Simulation summary

r2SCAN+rVV10//rev-vdW-DF2 run on Al/Co-terminated CoAl(110) surface with adsorbed CpAl(CH3CH(CH2)CH3)2 (remark: the same calculation in rev-vdW-DF2 missed its lab check; the slab's lower magnetic state isn't used) finished: E_form vs. Al(CH3CH(CH2)CH3)2Cp(g) = -3.52 eV, reaction energy of formation from solid aluminum, gaseous CH4 and gaseous H2 = 8.75 eV
PBEsol on HSE06 geometries run on alpha-Al2O3 in R-3c, vacant aluminum site, charge 0, spin 3/2, about C3 symmetry, nucleus: Al with 6 O at 1.85 to 1.97 Å, 4.0 Å from the atom with the most spin, mean of 3 alike (remark: the ground state is unsure) finished: ²⁷Al CQ = 2.47 MHz, site spin magnetisation (Voronoi-cell integration) = 0.007 electrons
r2SCAN+rVV10 run on Au_4/WC(0001)-W (clean surface, W-terminated), most stable configuration found, no reaction with the surface (remark: this method missed its lab check; a larger cell may hold a lower, longer shape) finished: energy gain per atom on clustering of isolated adatoms (positive if clustering is favourable) = 0.02 eV, energy to remove one atom from the cluster as an isolated adatom = 0.12 eV, E/atom above the bulk metal = -0.35 eV, Eb = (E_slab + n E_atom − E_cluster/slab)/n = 4.17 eV, fragmentation energy into adsorbed clusters of 2 and 2 atoms = 0.22 eV
HSE06-D3(BJ)//r2SCAN+rVV10 run on hydroxylated monoclinic ZrO2(-111), with 2.3 terminal OH, 2.3 bridging OH and 2.3 H2O per nm², etch step *Zr + *OH + HCl(g) → *Zr-Cl + H2O(g) (HCl turning OH into H2O), A_cell = 1.33 nm² (remark: not checked against measurements) finished: energy of the separated products relative to the separated reactants = -0.55 eV, E(separated products) − E(separated reactants) at the best site found = -0.61 eV, reaction energy ΔEr (free reactants to adsorbed products, desorption excluded) = -1.64 eV, desorption energy of the gas-phase product = 1.09 eV
LAK on r2SCAN geometries run on reduced-density amorphous InGaZnO4 (ρ = 4.75 g cm⁻³), Ga atom (bonded to 4 O at 1.82 to 1.88 Å) (the lower in coupling of 2 such), non-defective cell, melt-quench realization 7 (remark: such values missed their lab check; a learned potential made the glass) finished: C_Q (e²qQ/h) of ⁷¹Ga = -10.6 MHz
a collision-limit estimate on r2SCAN-D4//PBE0-D3(BJ) run on gas-phase reaction [Pb(OtBu)2]2 → 2 Pb(OtBu)2 (remark: not checked against measurements) finished: log₁₀ of the upper-bound high-pressure-limit rate coefficient in s⁻¹ at 200 °C = 1.3, log₁₀ of the upper-bound high-pressure-limit rate coefficient in s⁻¹ at 300 °C = 4.7, log₁₀ of the upper-bound high-pressure-limit rate coefficient in s⁻¹ at 400 °C = 7.0
r2SCAN+rVV10 run on amorphous Ta2O5 with a surface OH density of 4.7 nm⁻², reaction O-H* + HfCl4 → O-HfCl3* + HCl (first ligand exchange), A_cell = 1.27 nm² (remark: one patch of a glass that a learned potential made) finished: zero-point correction to the barrier height measured from the adsorbed reactants = -0.14 eV, vibrational zero-point contribution to the saddle-point energy relative to the reactants at infinite separation = -0.13 eV, ΔZPE of adsorption prior to reaction = 0.02 eV
rev-vdW-DF2 run on ethylcyclopentadienyl (EtCp) adlayer on Ir(111), slab cell with a surface area of 1.03 nm² (remark: not checked against measurements; a forced packing, past saturation) finished: average formation energy per adsorbate at a coverage of 3.9 nm⁻², relative to gas-phase CH4 and H2 = 5.96 eV